DFT results

We ran HSE06, on the structure from r²SCAN, of the electrons alone, at long wavelengths on TlC2O2 (C2/m) and found that its optical birefringence from the HSE06 hybrid functional is 0.338 and its HSE06 refractive index is 1.754. We ran an optimally tuned hybrid with spin-orbit coupling on Zr(BO3)F (Pmma) and found that its computed energy gap is 6.95 eV. When ordered Hf0.5Ti0.5ZnAl2 (P4/mmm) is calculated with r2SCAN, the V/N is 15.7 Å³ per atom. We ran r2SCAN on Li5NbAl2 (R-3m) and found that its ΔH_f is 0.03 eV/atom. We ran r2SCAN on Ba5Zn2Ga3Pb (P-6m2) and found that its ΔH_f is -0.51 eV/atom. We ran r²SCAN+rVV10 on KInCl2 (Cmcm) and found that its calculated density is 3.18 g/cm3, its formation energy with respect to competing phases is 62 meV atom⁻¹ and its atomization energy per atom is 3.17 eV/atom. We ran PBEsol on RaSrHf2O6 (Cmcm) and found that its magnetic moment per atom is 0.00 μB/atom. When MgBr2 (Pnma) is calculated with r²SCAN+rVV10, the magnetic moment per atom is 0.00 μB/atom. We ran r²SCAN+rVV10 on AgReO4 (Pnma) and found that its magnetic moment per atom is 0.00 μB/atom. When K3SbSe3S (Cmc2_1) is calculated with HSE06, the computed smallest direct band-gap energy E_g,dir is 2.52 eV. We ran r2SCAN on Lu2RhIr (P4/mmm) and found that its ΔH_f is -1.02 eV/atom. When KCd4As3 (R-3m) is calculated with HSE06, the computed energy gap is 0.08 eV.